When vacancy-ordered double perovskite Tl2ZrCl6 [Fm-3m] is calculated with r²SCAN+rVV10, the distance to the next valence band is 0.00 eV.
When MoTeSe [P6$_{3}$mc] is calculated with r²SCAN+rVV10, the distance to the next valence band is 0.09 eV.
When potassium hexafluorobismuthate [P4$_{2}$/mcm] is calculated with r2SCAN, the distance to the next valence band is 0.00 eV.
When C$_{6}$H$_{5}$Br$_{3}$Se [C2/c] is calculated with r²SCAN+rVV10, the distance to the next valence band is 0.08 eV.
We ran r²SCAN+rVV10 on Ga$_{3}$InSe$_{4}$ [P6$_{3}$mc] and found that its distance to the next valence band is 0.30 eV.
When NaHfO$_{5}$P [C2/c] is calculated with r2SCAN, the distance to the next valence band is 0.18 eV.
We ran r²SCAN+rVV10 on NaRbTeBr$_{6}$ [P312] and found that its distance to the next valence band is 0.31 eV.
When C$_{10}$H$_{10}$CoI [Cmcm] is calculated with r²SCAN+rVV10, the distance to the next valence band is 0.00 eV.